DFT results

amorphous SiO2 with 4.1 OH per nm², band of the O-H stretch of OH bonded to Hf (the higher in wavenumber of 2 such; one mode per cell) at the reacting site before the step O-H* + O-Hf(OH)3* → (O)2Hf(OH)2* + H2O (earlier: HfCl4 binds at O-H and loses Cl as HCl, then H2O replaces the grafted group's Cl with OH, releasing HCl (three times)), 1.5 nm² cell; PBEsol (remark: such values missed their lab check in r2SCAN+rVV10; one small patch, and a learned potential made the glass); harmonic wavenumber: 3842 cm^-1
(0001)-oriented β-Si3N4 with 6.0 NH2 and 6.0 NH surface species per nm², band of the rock of NH2 bonded to Hf and Si (mixed with the twist of NH2 bonded to Hf and Si; one mode per cell) at the reacting site after the step N-H* + HfI4 → N-HfI3* + HI, 1.5 nm² surface cell; r²SCAN+rVV10 (remark: such values missed their lab check in r2SCAN+rVV10; the product may have lower forms; less sure, as it couples to atoms that were held); harmonic wavenumber: 702 cm^-1
adsorbate-free Mo(110), band of the symmetric W-C stretch of C bonded to O and W (mixed with the skeletal bend at C bonded to O and W; one mode per cell) at the reacting site after the step W(CO)6 → W(CO)5* + CO*, 1.1 nm² surface cell; r²SCAN+rVV10 (remark: such values missed their lab check in r2SCAN+rVV10; the product may have lower forms); harmonic wavenumber: 432 cm^-1